Calculated properties

Calculations on the gas-phase reaction Ir(Me-amd)3 + H2O → Ir(OH)(Me-amd)2 + HMe-amd (Me-amd: N,N'-dimethylacetamidinato) with transition-state theory on ωB97M-V//PBE0-D3(BJ) (remark: not checked against measurements; the saddle lies below the separated products; the barrier from the reactants' complex may be much higher) yield a log10 of the rate per molecule in s⁻¹ under 100 Pa of the co-reactant (200 °C) of -4.6, a log10 of the rate per molecule in s⁻¹ under 100 Pa of the co-reactant (300 °C) of -3.5 and a log10 of the rate per molecule in s⁻¹ under 100 Pa of the co-reactant (400 °C) of -2.7.

Calculations on the gas-phase reaction RhCl(PF3)2 + H2 → RhH(PF3)2 + HCl with transition-state theory on ωB97M(2)//ωB97M-V (remark: not checked against measurements; the saddle lies below the separated products; oxidative addition wasn't searched) yield a log10 of the rate per molecule in s⁻¹ under 100 Pa of the co-reactant (200 °C) of -1.4, a log10 of the rate per molecule in s⁻¹ under 100 Pa of the co-reactant (300 °C) of 0.4 and a log10 of the rate per molecule in s⁻¹ under 100 Pa of the co-reactant (400 °C) of 1.6.

With transition-state theory on ωB97M-V//PBE0-D3(BJ), we obtain for the gas-phase reaction Sc(OtBu)3 + NH3 → Sc(NH2)(OtBu)2 + tBuOH (remark: not checked against measurements; the saddle lies below the separated products; the reactants first form a complex; the barrier from the reactants' complex may be much higher) a log10 of the rate per molecule in s⁻¹ under 100 Pa of the co-reactant (200 °C) of -0.5, a log10 of the rate per molecule in s⁻¹ under 100 Pa of the co-reactant (300 °C) of 1.0 and a log10 of the rate per molecule in s⁻¹ under 100 Pa of the co-reactant (400 °C) of 2.0.

With transition-state theory on ωB97M(2)//PBE0-D3(BJ), we obtain for the gas-phase reaction Ir(iPr-amd)3 + H2O → Ir(OH)(iPr-amd)2 + HiPr-amd (iPr-amd: N,N'-diisopropylacetamidinato) (remark: not checked against measurements; the saddle lies below the separated products; the barrier from the reactants' complex may be much higher) a log10 of the rate per molecule in s⁻¹ under 100 Pa of the co-reactant (200 °C) of -7.6, a log10 of the rate per molecule in s⁻¹ under 100 Pa of the co-reactant (300 °C) of -5.8 and a log10 of the rate per molecule in s⁻¹ under 100 Pa of the co-reactant (400 °C) of -4.5.